α-cristobalite SiO2(101) with 4.9 single silanols per nm², gain peak (mostly the C-C stretch of CH3 bonded to C; the higher in wavenumber of 2 such) in the infrared difference spectrum (after less before, reacting groups only, field normal to the surface, 20 cm-1 line width) of the step O-H* + Hf(NEtMe)4 → O-Hf(NEtMe)3* + HNEtMe, 1.6 nm² cell by r²SCAN+rVV10 (remark: not checked against measurements; the product may have lower forms) => infrared intensity gained (per cell, as that of one line of the same height) 220 km/mol
NH2/NH-terminated β-Si3N4(0001) (6.0 NH2 nm⁻², 6.0 NH nm⁻²), gain peak (mostly the antisymmetric N-H stretch of hydrogen-bonded NH2 bonded to Si) in the infrared difference spectrum (after less before, reacting groups only, field normal to the surface, 20 cm-1 line width) of the step Ru(dmbd)(CO)3 → Ru(dmbd)(CO)2* + CO (dmbd = 2,3-dimethylbutadiene), 1.5 nm² surface cell by r²SCAN+rVV10 (remark: not checked against measurements; the product may have lower forms) => infrared intensity gained (per cell, as that of one line of the same height) 53 km/mol